1. K2TeOF4 [#63]: HSE06@PBE calculated band gap 6.54 eV
2. TiSnSrBaO6 [#47]: PBE0 calculated band gap 5.02 eV
3. GeSb2STe3, sheet: GGA-PBEsol calculated band gap 0.19 eV
4. SnCa3I8 [#156]: LDA calculated band gap 1.98 eV
5. ordered Cs0.5Rb0.5AlBr0.5Cl2.5 [#44]: PBE+D3 calculated band gap 1.78 eV
6. Li2PNO2 [Cmc21], +2% biaxial strain in the (010) plane: revPBE+D3(BJ) calculated band gap 5.83 eV
7. HfPbS3 [#62], ε_[010] = -0.5%, uniaxial: GGA-PBE calculated band gap 1.53 eV
8. ordered Sb2Se0.5Te2.5, sheet, ε_biax = +1% in plane: PBE0@PBE calculated band gap 1.39 eV